When the reaction Zr(NH2)* + F* + NH3(g) → Zr(NH2)2* + HF(g) at a top Zr atom (originally bonded to 6 F; already out on the surface, 6.4 Å from its lattice site) on F-covered monoclinic ZrO₂(1̄11), 18.0 F atoms/nm² (in a rebuilt form of the surface, 1.33 nm² cell) is calculated with ωB97M-V//r2SCAN+rVV10 (remark: not checked against measurements; a state may be metastable; includes a rearrangement of the surface; the surface has many rebuilt forms, and lower ones may exist; the surface is metastable, as it has a lower form), the energy of reaction for ligand uptake is 0.92 eV.